Calculations on ScInTe2 (R-3m) with MACE-MPA-0 (machine-learned potential) yield an elastic constant C44 of 21.95 GPa, a Poisson's ratio (Hill average) of 0.218, a longitudinal speed of sound in a polycrystal of 3.108 km/s, a transverse speed of sound in a polycrystal of 1.866 km/s and an elastic Debye temperature of 195.2 K.
With MACE-MPA-0 (machine-learned potential), we obtain for GaAs (P63/mmc) an elastic constant C44 of 27.61 GPa, a Poisson's ratio (Hill average) of 0.347, a longitudinal speed of sound in a polycrystal of 4.087 km/s, a transverse speed of sound in a polycrystal of 1.977 km/s and an elastic Debye temperature of 245.7 K. As measured, GaAs (F-43m) has a Poisson's ratio of 0.24, a longitudinal speed of sound of 5.09 km/s (298 K) and a transverse speed of sound of 3.35 km/s (300 K). As measured, GaAs (zincblende, F-43m) has a Debye temperature of 344 K (300 K).